Computed values

| Crystal | System | Theory | Remark | Result |
|---|---|---|---|---|
| bare (-111) surface of monoclinic HfO₂ | Hf atom (bonded to 4 N, and to 2 O of the surface) of intact adsorbed Hf(NEtMe)4, coverage 0.76 × 10¹⁴ cm⁻² | HSE06 ΔSCF on r2SCAN+rVV10 geometries | its lab check passed, but had no case like this; less sure for a transition metal in a compound | XPS chemical shift of Hf 4f7/2 from the substrate component -0.91 eV |
| (101)-oriented α-cristobalite SiO₂ with a single-silanol surface concentration of 4.9 × 10¹⁴ cm⁻² | Hf atom (in Cl3HfMgO; bonded to O and 3 Cl) of the adsorbed product of the step Mg-O-H* + HfCl4 → Mg-O-HfCl3* + HCl (earlier: MgCp2 binds at O-H and loses Cp as CpH, then H2O replaces the grafted group's Cp with OH, releasing CpH), coverage 0.61 × 10¹⁴ cm⁻² | PBEsol ΔSCF on r2SCAN+rVV10 geometries | not checked against measurements; the product may have lower forms; less sure for a transition metal in a compound | Hf 4f7/2 BE shift from Hf with 4 bonded Cl neighbors in HfCl₄ vapor -1.66 eV |